Crystal & Theory & Remark & Electron barrier [eV] & Hole barrier [eV] \\
\hline
orthorhombic VB(010)/trigonal CaMg$_{2}$Sb$_{2}$(10$\bar{1}$1) & r2SCAN+rVV10 with HSE06 band edges & this method failed a lab check: a barrier's change between two metals on one substrate & 0.36 & 0.82 \\